* amorphous Ta39Al14N47 with one added W atom, starting positions at the largest voids, after relaxation, mean over sites: PBEsol on r2SCAN geometries (remark: the same calculation in r2SCAN missed its lab check; a learned potential made the glass; single hops understate the barrier to diffusion) single-hop diffusion barrier, easiest hop 1.26 eV, E_sol at the TS of the minimum-barrier hop (vs. bulk W) 3.33 eV
* single interstitial V atom in a-TiB2, starting positions at the largest voids, after relaxation, mean over sites: DFT (r2SCAN) (remark: this method missed its lab check; a learned potential made the glass; the glass settled further at some sites; other atoms move most in some hops; some hops don't start from their lowest state; single hops understate the barrier to diffusion) single-hop diffusion barrier, easiest hop 2.21 eV, E_sol at the TS of the minimum-barrier hop (vs. bulk V) 1.08 eV
* amorphous Ta40W35Si25 with one added Ta atom, starting positions at the largest voids, after relaxation, mean over sites: RPBE on r2SCAN geometries (remark: the same calculation in r2SCAN missed its lab check; a learned potential made the glass; other atoms move most in some hops; some hops don't start from their lowest state; the glass settled further at some sites; single hops understate the barrier to diffusion) single-hop diffusion barrier, easiest hop 1.46 eV
* amorphous Ni50Ta50 with one added Ni atom, starting positions at the largest voids, after relaxation, mean over sites: RPBE on r2SCAN geometries (remark: the same calculation in r2SCAN missed its lab check; a learned potential made the glass; other atoms move most in some hops; single hops understate the barrier to diffusion) single-hop diffusion barrier, easiest hop 1.30 eV
* amorphous WSi2 with one added Li atom, starting positions at the largest voids, after relaxation, mean over sites: DFT (r2SCAN) (remark: this method missed its lab check; a learned potential made the glass; single hops understate the barrier to diffusion) single-hop diffusion barrier, easiest hop 1.15 eV, E_sol at the TS of the minimum-barrier hop (vs. bulk Li) 0.70 eV
* an extra Ge atom in amorphous Ni50Ta50, relaxed from the largest voids, mean over sites: RPBE on r2SCAN geometries (remark: the same calculation in r2SCAN missed its lab check; a learned potential made the glass; single hops understate the barrier to diffusion) single-hop diffusion barrier, easiest hop 1.10 eV
* amorphous Pd80Si20 with one added Pt atom, starting positions at the largest voids, after relaxation, mean over sites: DFT (r2SCAN) (remark: this method missed its lab check; a learned potential made the glass; some hops end in hardly any well; single hops understate the barrier to diffusion) single-hop diffusion barrier, easiest hop 0.88 eV
* amorphous Ir45Ta55 with one added Pt atom, starting positions at the largest voids, after relaxation, mean over sites: PBEsol on r2SCAN geometries (remark: the same calculation in r2SCAN missed its lab check; a learned potential made the glass; single hops understate the barrier to diffusion) single-hop diffusion barrier, easiest hop 1.41 eV